Calculated properties

The reaction SiH2Br2(g) → SiH2Br* + Br* (dissociative adsorption; the two halves go to the two atoms of one dimer) at whichever two nearby dimer atoms give the lowest path (bare Si and bare Si) on clean Si(001)-2x1 (lateral cell area of 2.36 nm²) was studied in HSE06-D3(BJ)//r2SCAN+rVV10 (remark: r2SCAN+rVV10 missed its lab check on barriers), where its activation barrier from the adsorbed state equals 0.03 eV, its apparent barrier referenced to separated reactants equals -0.73 eV and its barrier for the reverse reaction equals 2.06 eV.
The etch step (*O)3Si(OH) + HF(g) + HF(g) → (*O)3SiF + HF(g) + H2O(g) (HF replacing OH, with a second HF as the proton's relay) on amorphous SiO2 with 1.4 free OH per nm² (at the Si that starts bonded to O at 1.62, O at 1.63, O at 1.65 and O at 1.66 Å, whose 1.62 Å bond breaks, 1.45 nm² cell) was studied in HSE06-D3(BJ)//r2SCAN+rVV10 (remark: r2SCAN+rVV10 missed its lab check on barriers; a higher saddle may lie on the way; one patch of a glass that a learned potential made; one site of one small amorphous model; the surface is metastable, as it has a lower form), where its energy barrier from the adsorbed reactants to the transition state equals 1.04 eV, its ΔE‡ measured from the separated reactants equals -0.23 eV, its ΔE‡_rev (adsorbed products → TS) equals 0.60 eV and its effective activation energy Ea,eff (largest rise from any state to any subsequent state, desorption included) equals 1.05 eV.
The reaction N-H* + MoO2Br2 → N-MoOBr2(OH)* on amorphous Si₃N₄ with 4.3 NH₂ and 4.3 NH per 100 Å² of surface (slab cell with a surface area of 1.16 nm²) was studied in HSE06-D3(BJ)//r2SCAN+rVV10 (remark: r2SCAN+rVV10 missed its lab check on barriers; a lower path may exist; its edge-sharing tetrahedra may be unusually reactive; one patch of a glass that a learned potential made; the slab has a lower form), where its Ea from the adsorbed state equals 0.82 eV and its transition-state energy referenced to the reactants at infinite separation equals -0.97 eV.
The reaction AsH* → As* + H* (decomposition of an adsorbed fragment; the group's H moves to a surface Ge atom that is two bonds from its site) bridging the two atoms of one dimer (Ge and Ge) on otherwise clean Si(001)-2×1, with its top layer of Ge (lateral cell size 2.36 nm²) was studied in rev-vdW-DF2//r2SCAN+rVV10 (remark: r2SCAN+rVV10 missed its lab check on barriers), where its energy barrier equals 1.08 eV and its activation energy of the backward reaction equals 0.93 eV.
Within optB88-vdW//r2SCAN+rVV10, the reaction O-H* + MoO2Cl2 → O-MoO2Cl* + HCl on hydroxyl-covered (1̄11) face of monoclinic-phase HfO₂ with 2.3 singly coordinated and 2.3 bridging OH species per nm² (slab cell with a surface area of 1.31 nm²) (remark: r2SCAN+rVV10 missed its lab check on barriers; a lower path may exist) is found to have an Ea from the adsorbed state of 0.38 eV and a transition-state energy referenced to the reactants at infinite separation of -1.68 eV.
The reaction Et2S → C2H5S* + C2H5* (Et2S = diethyl sulfide) on W(110) (clean surface) (slab cell with a surface area of 1.13 nm²) was studied in optB88-vdW//r2SCAN+rVV10 (remark: r2SCAN+rVV10 missed its lab check on barriers), where its Ea from the adsorbed state equals 0.86 eV and its transition-state energy referenced to the reactants at infinite separation equals -1.24 eV.